compound; symmetry; case; theory; remark; work function [eV]; experiment
GeBi2Te4; R3m; sheet, 2 layers; LDA; doubtful; 5.4; -
TiMo; Cmme; (010) face, 6.8 Å slab; LDA; -; 4.9; -
PdSn4; Ccce; (001) surface, 9.6 Å film; PBEsol; doubtful: the cells may differ in a second way, such as a distortion that only some of them made, so their differences needn't come from the stated change; 4.4; -
CoNiGeSi; P21; (001) face, 4.6 Å slab; PBEsol; -; 4.6; -
TeSe; C2; (100) face, 11.1 Å slab; PBEsol; -; 5.2; -
FeSi-type osmium monosilicide; P213; (001) face, 9.6 Å slab; TPSS; -; 4.9; -
HfTiGe2Si2; F222; (110) face, 8.7 Å slab; r²SCAN+SOC; -; 4.0; -
HfSeTe; -; sheet; WC; -; 4.8; -
CaBi2; Cmcm; (001) surface, 6.8 Å film; AM05; -; 3.6; -
MgHg2; -; (001) film, thickness ≈ 14 Å, indices referred to the ordered cell, Cd substituted for the outermost Hg; PBEsol; -; 4.0; -
MoP; P-6m2; (11-20) surface, 8.0 Å film; PBE; -; 4.6; -
covellite copper monosulfide; P63/mmc; (0001) face, 5.4 Å slab; PBE+D4; -; 4.5; -
MoNiSi; F-43m; (110) surface, 7.9 Å film; PBE; -; 4.7; -
CaCu2Si2; I4/mmm; (100) face, 8.1 Å slab; LDA; -; 4.4; -
WC-type niobium nitride; -; (11-20) face, 10.4 Å slab; vdW-DF; -; 3.7; NbN (phase not stated): work function = 3.92 eV
Cu3Ga; P63/mmc; (0001) face, 4.3 Å slab; PBE; -; 4.5; -